| formula | case | theory | transition-state Bader charge of the reacting Si atom [e] | transition-state Bader charge of the reacting N atom [e] |
|---|---|---|---|---|
| silanol-terminated SiO2(101) in the α-cristobalite structure, α_OH = 4.9 OH/nm² (single silanols only) | reaction O-SiH(NMe2)2* + H2O + H2O → O-SiH(NMe2)(OH)* + HNMe2 + H2O (co-reactant's ligand exchange; following O-H* + SiH(NMe2)3 → O-SiH(NMe2)2* + HNMe2; the grafted Si is bonded to one O of the surface), 1.63 nm² cell | r²SCAN+rVV10 | 3.11 | -1.37 |